GGA-PBEsol run on amorphous SiO2 surface carrying 4.1 × 10¹⁴ OH/cm², band of the antisymmetric deformation of CH3 bonded to O (4 modes per cell) at the reacting site after the step O-H* + O-Hf(OMe)3* → (O)2Hf(OMe)2* + MeOH (earlier: Hf(OMe)4 monomer binds at O-H and loses OMe as MeOH), supercell cross-section 1.5 nm² (remark: not checked against measurements; one small patch, and a learned potential made the glass; the product may have lower forms; rough, from few k-points) finished: in-plane IR intensity per cell (x + y) = 15 km/mol
rev-vdW-DF2 run on β-Si3N4(10-10) surface terminated with 4.5 NH2 and 4.5 NH per nm², band of the rock of NH2 bonded to Si (2 modes per cell) at the reacting site before the step N-H* + SiMe3(NMe2) → N-SiMe3* + HNMe2, supercell cross-section 1.3 nm² (remark: not checked against measurements) finished: IR band intensity per simulation cell (electric field along the surface normal) = 0.2 km/mol